Crystal & Symmetry & Case & Functional & Remark & Result \\
\hline
Si & P6$_3$/mmc & interstitial Cu at the I3 (T2) stacking fault on (0001), in the q = +1 charge state & PBEsol on rescaled r²SCAN geometries (VASP) & not checked against measurements & segregation energy (on the lowest site in or beside the fault, negative if bound) -0.090 eV \\
SiC & P6$_3$mc & B substituting for Si at the (0001) stacking fault, (4,1) in Zhdanov notation,, 4H polytype, Zhdanov symbol read towards the Si-terminated face, charge state q = -1 & HSE06 on r²SCAN geometries (VASP) & not checked against measurements; uncertain by about 0.005 eV from the potential step across the fault & segregation energy (on the site nearest the fault plane, negative if bound, from the bulk's hexagonal site, from the side of the polar fault on which the guest's energy is lower) -0.013 eV; segregation energy (on the lowest site near the fault, negative if bound, from the bulk's hexagonal site, from the side of the polar fault on which the guest's energy is lower) -0.058 eV \\